Simulation summary

CsPbI₂Br [Pmmm, #47], Pmmm initial structure
functional: DFT (PBEsol)
formation energy: -1.23 eV/atom